Sn₄BiTe₅ (1 1 0) (#87) (21.1 Å slab) was studied in BEEF-vdW, where its vacuum work function equals 3.94 eV.
CrWN₂ (112̄0) (#160) (7.1 Å slab) was studied in vdW-DF-cx (remark: not the ground state), where its vacuum work function equals 4.27 eV.
Within r²SCAN+rVV10, the (10-10) surface of Nb2V3Al (P63/mmc) (8.4 Å film) is found to have a vacuum work function of 4.07 eV.
LaRhGa (112̄0) (#194) (6.5 Å slab) was studied in r²SCAN+SOC (remark: doubtful: the cell's symmetry or starting geometry may have kept it from a lower structure), where its vacuum work function equals 3.42 eV.
The (10-10) surface of Y3PdAl5 (P-62m) (6.0 Å film) was studied in SOGGA, where its vacuum work function equals 3.19 eV.
Pd₃Se₂ (0001) (#155) (7.8 Å slab) was studied in DFT-PBEsol, where its vacuum work function equals 5.30 eV.
Within DFT (r2SCAN), a thin (001)-oriented layer of In₂Se (thickness: approx. 9 Å) is found to have a vacuum work function of 3.94 eV.
Within DFT (r2SCAN), MoPd₈ (1 1 0) (#139) (11.6 Å slab) is found to have a vacuum work function of 4.81 eV.
Within hybrid DFT (HSE06), the (11-20) surface of MgLaSc2Pd4 (R-3m) (9.1 Å film) is found to have a vacuum work function of 3.51 eV.
AgSn₂Bi (0 1 0) (#11) (13.0 Å slab) was studied in hybrid DFT (HSE06), where its vacuum work function equals 4.28 eV.
Zr₆NO₂ (0 0 1) (#58) (19.4 Å slab) was studied in vdW-DF2, where its vacuum work function equals 3.46 eV.
Within DFT-PBEsol, B2 LaAg (1 1 0) (13.3 Å slab) is found to have a vacuum work function of 2.89 eV.
Rb₂NiAs₂ (1 0 0) (#63) (6.8 Å slab) was studied in BEEF-vdW, where its vacuum work function equals 2.14 eV.
The (11-20) surface of CoPtNi3 (R3m) (5.1 Å film) was studied in DFT (r2SCAN), where its vacuum work function equals 4.57 eV.
Within GAM, a thin (110)-oriented layer of Co₂AlSi (film thickness ~8 Å, plane indexed on the ordered lattice) (remark: doubtful: the cells may be in different spin or electronic states, so their differences needn't come from the stated change) is found to have a vacuum work function of 4.78 eV.
A (100) film of Ni5Ge (about 11 Å thick, with Pt for the outermost Ni) was studied in DFT-PBEsol, where its vacuum work function equals 5.31 eV.
Within hybrid DFT (HSE06), HfAuN (0 1 0) (#59) (10.1 Å slab) is found to have a vacuum work function of 3.92 eV.
Within DFT (LDA), a nanosheet of HfZr₂STe₅ (#8) (layer count 1) is found to have a vacuum work function of 5.16 eV.
Within DFT-PBEsol, a thin (112̄0)-oriented layer of TaNi₂P₂ (approximately 15 Å thick, indexed in the ordered unit cell, with Co on the outermost Ni sites) is found to have a vacuum work function of 4.80 eV.
A thin (110)-oriented layer of HfPt₂Au (roughly 12 Å in thickness, outermost Au sites occupied by Pd) was studied in DFT-PBEsol, where its vacuum work function equals 4.66 eV.
Within r²SCAN+D3(BJ), BaSrPt (112̄0) (#156) (6.6 Å slab) is found to have a vacuum work function of 2.51 eV.
RhNiP (101̄0) (#189) (10.2 Å slab) was studied in DFT (r2SCAN), where its vacuum work function equals 4.95 eV.
Within DFT (LDA), the (100) surface of CaPtGeSi2 (I4mm) (12.8 Å film) is found to have a vacuum work function of 4.32 eV.
Within BEEF-vdW, a (101) film of ZrTiAg (about 10 Å thick, with Li for the outermost Ag) (remark: doubtful) is found to have a vacuum work function of 3.48 eV.
A thin (101)-oriented layer of CaCu₄Zn₂ (approximately 8 Å thick, indexed in the ordered unit cell, with Au on the outermost Cu sites) was studied in DFT-PBEsol, where its vacuum work function equals 4.76 eV.
A (101) film of Ta5W4Zn (about 13 Å thick ({510} on the underlying cubic axes), with Hf for the outermost Ta) was studied in HISS, where its vacuum work function equals 3.82 eV.
VB (0 0 1) (#62) (6.4 Å slab) was studied in DFT-PBEsol, where its vacuum work function equals 4.46 eV.
Within DFT-PBEsol, the (10-11) surface of SrMg2Cu2Sn2 (R-3m) (11.5 Å film) is found to have a vacuum work function of 4.18 eV.
Within DFT (r2SCAN), Pb₈Te (0 0 1) (#139) (7.5 Å slab) is found to have a vacuum work function of 3.85 eV.
Within DFT-PBEsol, Co₃NiSiGe (1 0 0) (#31) (3.7 Å slab) is found to have a vacuum work function of 4.78 eV.
A thin (111)-oriented layer of IrRh₃ (roughly 11 Å in thickness, outermost Ir sites occupied by Sb) was studied in hybrid DFT (HSE06), where its vacuum work function equals 4.83 eV.
TaPd₂ (0 0 1) (#139) (16.7 Å slab) was studied in DFT (LDA), where its vacuum work function equals 5.41 eV.